DFT results

Compound & Symmetry & Case & Method & Remark & Result \\
\hline
CsMgTlCl₆ & No. 149 & (11-20) facet, 9.9 Å film & DFT-r2SCAN & - & surface energy per unit area 0.19 J m⁻² \\
Ga₈PAs₆Sb & No. 6 & Sn_As defect (site 6 of 6), 1 in 12 & r2SCAN+D3(BJ) & - & substitutional energy 1.72 eV \\
Ni₅Cu & No. 123 & (110) facet, 3.5 Å film & r2SCAN+rVV10 & - & near-Fermi-level density of states (DOS, window half-width ≈ 0.2 eV) 1.189 states/eV per atom; maximum local spin moment 0.855 Bohr magnetons \\
LiLa₂FeO₆ & No. 148 & Re_Fe defect, 1 in 4 & DFT-PBEsol & not the ground state & total spin moment per cell 7 Bohr magnetons; maximum local spin moment 1.851 Bohr magnetons \\
YZrAs & P4/nmm & Bi substituting for As, 1 in 8 & DFT-HSE06 & - & near-Fermi-level density of states (DOS, window half-width ≈ 0.4 eV) 0.609 states/eV per atom \\
Na₃SmBr₆ & No. 148 & - & PBEsol+SOC & - & near-Fermi-level density of states (DOS, window half-width ≈ 0.2 eV) 0.817 states/eV per atom; maximum local spin moment 5.073 Bohr magnetons; largest single-atom μ_orb (magnitude) 1.921 Bohr magnetons \\
ZrTa₅Mo₆ & No. 12 & Zr_Ta× defect (site 1 of 3), 24-atom cell & DFT-r2SCAN & - & near-Fermi-level density of states (DOS, window half-width ≈ 0.4 eV) 0.973 states/eV per atom \\
TaCu & No. 129 & (001) facet, 15.1 Å film & DFT-r2SCAN & - & near-Fermi-level density of states (DOS, window half-width ≈ 0.2 eV) 1.010 states/eV per atom \\
NbBr2I2 & Immm & - & HSE06+D3 & - & lattice parameter a 7.576 Å; b 8.665 Å; length of lattice vector c 10.27 Å \\
HfCu₂Al & No. 194 & (10-10) facet, 10.8 Å film & r2SCAN+SOC & doubtful: it includes the strain energy of another functional's geometry & surface energy per unit area 2.48 J m⁻² \\
Ti₅MoCu₂ & No. 139 & (100) facet, 6.7 Å film & DFT-PBEsol & - & near-Fermi-level density of states (DOS, window half-width ≈ 0.2 eV) 1.418 states/eV per atom \\
Ge₄SSe₃ & No. 11 & 2D form, 3 layers & rVV10 & - & CBM depth below vacuum 3.77 eV \\